First-principles data

Formula & System & Functional & Remark & Result \\
\hline
reaction AlH(iPr-amd)* → Al(iPr-amd)* + H* on Al/Co-terminated CoAl(110) & iPr-amd: N,N'-diisopropylacetamidinate & r²SCAN+rVV10//rev-vdW-DF2 & the same calculation in rev-vdW-DF2 missed its lab check; the program warned about an electronic state; the slab's lower magnetic state isn't used & forward activation barrier from the adsorbed reactant 0.06 eV \\
the reaction BHN(C(CH3)(NCH3))(CH3)* → BN(C(CH3)(NCH3))(CH3)* + H* on Co(0001) & - & r²SCAN+rVV10//rev-vdW-DF2 & the same calculation in rev-vdW-DF2 missed its lab check; the top lies below the separated reactants or products & forward activation barrier from the adsorbed reactant -0.12 eV \\
reaction Rh(EtCp)(chd)* → Rh(cyclo[CH2CHCHCHCHCH])(EtCp)* + H* on Rh(111) & chd: 1,3-cyclohexadiene & r²SCAN+rVV10//rev-vdW-DF2 & the same calculation in rev-vdW-DF2 missed its lab check; the slab's lower magnetic state isn't used & forward activation barrier from the adsorbed reactant 0.81 eV; apparent activation energy relative to the gas-phase reactant -1.10 eV \\
reaction cymene* → cyclo[C(C(CH3)2)CHCHC(CH3)CHCH]* + H* on Ru(0001) & cymene: p-cymene & r²SCAN+rVV10//rev-vdW-DF2 & the same calculation in rev-vdW-DF2 missed its lab check & forward activation barrier from the adsorbed reactant 0.11 eV; apparent activation energy relative to the gas-phase reactant -3.14 eV \\
the reaction AlHCl* → AlH* + Cl* on Al/Ni-terminated NiAl(110) & - & rev-vdW-DF2 & this method missed its lab check; the saddle has no imaginary mode on a rigid slab & forward activation barrier from the adsorbed reactant 0.62 eV \\
the reaction Co(iPr-dad)2* → Co(iPr-dad)* + iPr-dad* on Si-terminated CoSi2(111) & iPr-dad: 1,4-diisopropyl-1,4-diazabutadiene & rev-vdW-DF2 & this method missed its lab check; DFT didn't follow the whole path & forward activation barrier from the adsorbed reactant 0.62 eV; apparent activation energy relative to the gas-phase reactant -0.88 eV \\
*CH$_{2}$CHCHCH$_{2}$ → *CH$_{2}$CHCHCH + *H on theta-CuAl$_{2}$(001) (Al-terminated) & - & RPBE//rev-vdW-DF2 & - & forward activation barrier from the adsorbed reactant 1.80 eV; apparent activation energy relative to the gas-phase reactant 0.91 eV \\
the reaction CH2CHCCH* → CH2CHCC* + H* on Mo(110) & - & RPBE//rev-vdW-DF2 & - & forward activation barrier from the adsorbed reactant 1.17 eV; apparent activation energy relative to the gas-phase reactant -2.44 eV \\
the reaction Ta(CH3)(NH3)Cl2* → Ta(NH3)Cl2* + CH3* on N-terminated ε-TaN(10-11) & - & optB88-vdW//rev-vdW-DF2 & the same calculation in rev-vdW-DF2 missed its lab check & forward activation barrier from the adsorbed reactant 0.38 eV \\
decomposition SiH$_{2}$I$_{2}$* → SiHI$_{2}$* + H* over Si-terminated IrSi(011), indexed with b < a < c & - & RPBE//rev-vdW-DF2 & it probably has a faster way to split; the reactant is unbound in this method, so this means little & forward activation barrier from the adsorbed reactant 0.00 eV \\
reaction cyclo[C(CH$_{2}$CH$_{3}$)CH$_{2}$CH$_{2}$CH$_{2}$CH$_{2}$]* → cyclo[C(CH$_{2}$CH$_{3}$)CH$_{2}$CH$_{2}$CH$_{2}$CH]* + H* on Si-terminated NiSi$_{2}$(111) & - & optB88-vdW//rev-vdW-DF2 & the same calculation in rev-vdW-DF2 missed its lab check & forward activation barrier from the adsorbed reactant 1.47 eV \\
Ti(NH$_{2}$)F$_{4}$(a) → Ti(NH$_{2}$)F$_{3}$(a) + F(a) on TiN(100)-N/Ti & - & optB88-vdW//rev-vdW-DF2 & the same calculation in rev-vdW-DF2 missed its lab check & forward activation barrier from the adsorbed reactant 1.34 eV \\
dissociation of adsorbed RuI$_{2}$ into adsorbed RuI and adsorbed I on the Ru/Si-terminated (110) surface of CsCl-type RuSi & - & rev-vdW-DF2 & this method missed its lab check & forward activation barrier from the adsorbed reactant 0.63 eV \\
AlClI$_{3}$(a) → AlClI$_{2}$(a) + I(a) on RhAl(110)-Al/Rh & - & r²SCAN+rVV10//rev-vdW-DF2 & the same calculation in rev-vdW-DF2 missed its lab check; the saddle is mainly another motion than the bond's breaking; further bonds break past the saddle & forward activation barrier from the adsorbed reactant 0.11 eV \\
dissociation of adsorbed CH$_{3}$OH into adsorbed CH$_{2}$OH and H on Mo/N-terminated β-Mo$_{2}$N(001) & - & RPBE//rev-vdW-DF2 & - & forward activation barrier from the adsorbed reactant 1.05 eV; apparent activation energy relative to the gas-phase reactant 0.72 eV \\
reaction CHCCHCHC* → CCHCHC* + CH* on Mo/Si-terminated tetragonal MoSi2(110) & - & r²SCAN+rVV10//rev-vdW-DF2 & the same calculation in rev-vdW-DF2 missed its lab check & forward activation barrier from the adsorbed reactant 1.38 eV \\
the reaction CH3NH* → CH3* + NH* on Ir(111) & - & RPBE//rev-vdW-DF2 & - & forward activation barrier from the adsorbed reactant 1.79 eV \\
the reaction CH3NCH2* → CH3NCH* + H* on Al-terminated RuAl(100) & - & rev-vdW-DF2 & this method missed its lab check & forward activation barrier from the adsorbed reactant 0.51 eV; apparent activation energy relative to the gas-phase reactant -1.13 eV \\
elementary step SiF$_{3}$I* + * → SiF$_{3}$* + I* on C54-TiSi$_{2}$(111) with Si termination & - & RPBE//rev-vdW-DF2 & the reactant is unbound in this method, so this means little & forward activation barrier from the adsorbed reactant 0.47 eV \\
CH$_{2}$CHCH$_{2}$(ads) → CH$_{2}$CH(ads) + CH$_{2}$(ads) on mixed-terminated (Co/Si) CoSi(100) & - & RPBE//rev-vdW-DF2 & the barrier may be too low, as DFT didn't follow the whole path & forward activation barrier from the adsorbed reactant 1.20 eV \\
the reaction SiBr2Cl2* → SiBrCl2* + Br* on Si-terminated tetragonal WSi2(112) & - & RPBE//rev-vdW-DF2 & the reactant is unbound in this method, so this means little & forward activation barrier from the adsorbed reactant 0.58 eV \\
elementary step CO$_{2}$* + * → CO* + O* on Mo$_{3}$Si(110) with Si termination & - & RPBE//rev-vdW-DF2 & the reactant is unbound in this method, so this means little & forward activation barrier from the adsorbed reactant 0.15 eV \\
surface reaction AlH(CH$_{3}$)$_{2}$(ads) → Al(CH$_{3}$)$_{2}$(ads) + H(ads) on Al$_{3}$Sc(111) (Al/Sc termination, Al precoverage 16.4 nm⁻²) & slab area 1.16 × 10⁻¹⁴ cm² per cell & r²SCAN+rVV10//rev-vdW-DF2 & the same calculation in rev-vdW-DF2 missed its lab check on clean surfaces' barriers; the surface itself rearranges; the layer rearranges into a lower form than its reference; an adsorbed state may be short-lived; the barrier may be too high, as the path starts above the reactants' lowest state; counts from the reactant's rearranged layer & forward activation barrier from the adsorbed reactant 0.52 eV; reverse barrier height, E$_{b}$,rev, from products at infinite separation on the surface 0.18 eV \\
SiI$_{3}$OCH$_{3}$(a) → CH$_{3}$O(a) + SiI$_{3}$(a) at the Si-terminated TaSi$_{2}$(10$\bar{1}$2) surface & - & rev-vdW-DF2 & this method missed its lab check; the path may rise further; only an estimate, as no saddle converged; further bonds break past the saddle & forward activation barrier from the adsorbed reactant 0.36 eV; apparent activation energy relative to the gas-phase reactant -0.35 eV \\